Simulation summary

BiZrBaNaO$_6$ (P4/nmm), -0.5% uniaxial strain along [110]
functional: r2SCAN meta-GGA
CBM effective mass: 0.38 m₀

CsPbBr$_3$ (cesium lead bromide) (Amm2)
functional: DFT-LDA
CBM effective mass: 0.21 m₀

Zn$_2$As$_2$O$_7$ (zinc pyroarsenate) (C2/m), +1.2% biaxial strain in the (010) plane
functional: PBE+D3(BJ)
CBM effective mass: 0.27 m₀

AlGaInP$_3$ (Imm2)
functional: DFT (PBE)
CBM effective mass: 0.16 m₀

GeTiO4 (Cmmm), on the lattice of GeSiO4
functional: DFT (PBE)
CBM effective mass: 0.67 m₀

InLaSrO$_4$ (I4mm)
functional: r2SCAN meta-GGA
CBM effective mass: 0.73 m₀

cubic MoZnSr$_2$O$_6$, -1% biaxial strain in the (110) plane
functional: DFT (PBE)
remark: doubtful
CBM effective mass: 1.61 m₀

In$_5$S$_5$Cl (P2$_1$/m)
functional: DFT (PBE)
remark: doubtful: the k-points may have missed a band edge, or a crossing of bands
CBM effective mass: 0.44 m₀